Within r²SCAN+U, VGa₃O₆ in R3̄ is found to have a maximum local magnetic moment of 1.49 μ_B, a saturation magnetic polarisation Js of 0.00 T and an E(lowest non-FM order) − E(FM) of -18 meV per magnetic atom.
LiFeP2O7 in P21/m was studied in r²SCAN+U, where its density equals 3.66 g/cm^3 and its ΔE vs. competing phases equals 174 meV/atom.
Within r2SCAN, Ru₂CaAs₂ in I4/mmm is found to have a net magnetic moment μ of 0.00 μ_B/atom.
BiSb in R3̄m was studied in r²SCAN+D4, where its net magnetic moment μ equals 0.00 μ_B/atom.
Within r²SCAN+rVV10, Sn₂MgSb₂ in C2 is found to have a net magnetic moment μ of 0.00 μ_B/atom.
Within r²SCAN+U, InFeZnO₄ in P2₁/m is found to have a maximum local magnetic moment of 3.79 μ_B, a saturation magnetic polarisation Js of 0.00 T and an E(lowest non-FM order) − E(FM) of -103.2 meV per magnetic atom.
Cu₂Sr₃O₄ in C2/m was studied in r2SCAN, where its E_f equals -2.05 eV atom⁻¹.
Zr6Co2C5N in Pmmm was studied in PBEsol, where its E_f equals -0.89 eV atom⁻¹.